1. tetragonal Zn2AuNi3 in P4/mmm: DFT-r2SCAN spectral width of the hyperbolic regime 0.00 eV, mean imaginary part of the interband dielectric function from 800 to 2500 nm 40
2. Zr3NiIr2Al3 in P-62m: DFT-r2SCAN elastic modulus c11 255 GPa, elastic modulus c12 97.4 GPa, elastic modulus c13 150 GPa, elastic modulus c33 198 GPa, elastic modulus c44 105 GPa
3. C5H6N2OSe in P21/c: r²SCAN+rVV10 electric field gradient (EFG) Vzz at oxygen nuclei -13.7 ×10²¹ V/m², O-site field-gradient asymmetry parameter 0.50, unsigned quadrupole coupling constant (QCC) of O 8.50 MHz, highest nuclear quadrupole resonance frequency of oxygen 2.44 MHz, electric field gradient (EFG) Vzz at selenium nuclei 51.9 ×10²¹ V/m², Se-site field-gradient asymmetry parameter 0.51
4. monoclinic PuScCsBr6 in C2: r²SCAN+rVV10 electron density-of-states effective mass 8.2 m0, 300 K effective density of conduction-band states NC 5.9e+20 per cm³, CB1–CB2 separation within the CBM spin channel 0.00 eV, spin splitting between the conduction band edges 0.45 eV, hole DOS effective mass 10 m0, effective valence band density of states (300 K) 8e+20 per cm³
5. ZrTiGa in P4/nmm: DFT-r2SCAN unscreened intraband plasma energy 3.89 eV, lowest principal unscreened plasma frequency 2.49 eV, lowest plasmon energy 16.17 eV, solar absorptivity of the opaque material 46 %, luminous transmittance T_lum for a 10 nm thin film 29 %, spectral width of the hyperbolic regime 0.00 eV
6. tetragonal CrZnMg2N4 in I-42m: DFT-r2SCAN electric field gradient (EFG) Vzz at magnesium nuclei -0.71 ×10²¹ V/m², Mg-site field-gradient asymmetry parameter 0.00, unsigned quadrupole coupling constant (QCC) of Mg 3.40 MHz, highest nuclear quadrupole resonance frequency of magnesium 1.02 MHz, electric field gradient (EFG) Vzz at zinc nuclei 4.88 ×10²¹ V/m², Zn-site field-gradient asymmetry parameter 0.00
7. orthorhombic TiY2SrN4 in Cmcm: DFT-r2SCAN enthalpy of formation -1.7 eV atom⁻¹
8. Mg2Pd3Cu2 in C2/m: DFT-r2SCAN imaginary part of the interband dielectric function at 3 eV 8.0, imaginary part of the interband dielectric function at 5 eV 5.1
9. hexagonal AmCeCl6 in P-6: DFT-HSE06 calculated bandgap 2.3 eV
10. rhombohedral Y2C3N6 in R-3c: DFT-HSE06 calculated bandgap 5.2 eV
11. rhombohedral Sn2HgSr4 in R-3m: r²SCAN shifted to the HSE06 gap calculated absorption onset energy minus bandgap 0.65 eV, photon energy at which the direct absorption coefficient reaches 10 μm⁻¹ 1.08 eV, optical absorption coefficient for vertical transitions at a wavelength of 589 nm 77 per μm, theoretical maximum power conversion efficiency of a 0.5 μm thick solar cell from direct absorption 4.4 %
12. tetragonal Ag3MgBa2As4 in P-4m2: DFT-r2SCAN per-atom electron population of the occupied As(4p) states 4.3, As 4p-band center vs. EF (occupied states) -2.65 eV
13. monoclinic C13H14Cl2N2Zn in P2_1/m: r²SCAN+rVV10 hole effective mass mh* at 3° from [100] 14 m0, b-axis hole mass mh,b 25 m0, hole effective mass at 3° from the normal to the ab plane 34 m0
14. tetragonal Ni2Y5As in I4/mcm: DFT-r2SCAN average Bader volume per Y atom 18.6 Å³, average Bader volume per Ni atom 27.4 Å³, average Bader volume per As atom 35.0 Å³
15. rhombohedral Tl3Se2O8 in R-3m: r²SCAN+rVV10 distance between the nearest selenium and oxygen atoms 1.63 Å, distance between the nearest thallium and oxygen atoms 2.56 Å
16. BiNiO3 in R3: r²SCAN+U shifted to the HSE06 gap calculated absorption onset energy minus bandgap 0.32 eV, photon energy at which the direct absorption coefficient reaches 10 μm⁻¹ 2.05 eV, optical absorption coefficient for vertical transitions at a wavelength of 589 nm 30 per μm, theoretical maximum power conversion efficiency of a 0.5 μm thick solar cell from direct absorption 18.7 %
17. triclinic TiMgBi2O6 in P1: DFT-HSE06 calculated bandgap 3.3 eV
18. RbLa2C6O6N6Cl in P63/m: DFT-r2SCAN electric field gradient (EFG) Vzz at chlorine nuclei 5.44 ×10²¹ V/m², Cl-site field-gradient asymmetry parameter 0.00, unsigned quadrupole coupling constant (QCC) of Cl 10.7 MHz, highest nuclear quadrupole resonance frequency of chlorine 5.37 MHz
19. monoclinic CoLi4SiO6 in C2: r²SCAN+U electron effective mass 14.00 m0
20. Ba3PbSn2O9 in P-3m1: DFT-r2SCAN mean atomic volume 15 Å^3/atom
21. orthorhombic ZnRuSc in Imma: DFT-r2SCAN R(450 nm) 54 %, R(550 nm) 58 %, R(633 nm) 60 %, R(650 nm) 61 %
22. Rh2IrZn8 in Immm: DFT-r2SCAN Re(ε) at 633 nm -2.8, ε″(633 nm) 17
23. BaPd6In6 in Immm: DFT-r2SCAN lightness in the CIE L*a*b* color space 82, a* coordinate in CIELAB color space -2, CIELAB b* 4, colour coordinate C* (CIELAB) 5
24. triclinic Ni3OF5 in P1: r²SCAN+U enthalpy of formation -2.0 eV atom⁻¹
25. orthorhombic Cu2OF2 in Fddd: DFT-r2SCAN electron effective mass along [100] 6.9 m0, electron effective mass me* along the b direction 27 m0, me*[001] 34 m0
26. trigonal ordered Zr0.5Ti1.5S3 in P-31c: DFT-r2SCAN enthalpy of formation -1.7 eV atom⁻¹
27. SrCa4Zn5 in P4/mmm: DFT-r2SCAN Re(ε) at 633 nm -2.6, ε″(633 nm) 9.8
28. orthorhombic ZrAg2Rb2Se4 in C222: r²SCAN+rVV10 electron effective mass me* along the b direction 0.37 m0, electron effective mass along [100] 0.39 m0, me*[001] 0.54 m0
29. monoclinic UTlK2S4 in P2/m: r²SCAN+rVV10 electron effective mass me* along the b direction 14 m0, effective electron mass at 2° to the c direction 45 m0
30. tetragonal SnPd2BaSb in P4/nmm: DFT-r2SCAN mean atomic volume 25 Å^3/atom
31. NaTlGaI3 in P21/m: r²SCAN+rVV10 mean atomic volume 36 Å^3/atom
32. BaPtBi in P63/mmc: DFT-r2SCAN average spin moment per Pt atom including induced moments 0.25 μ_B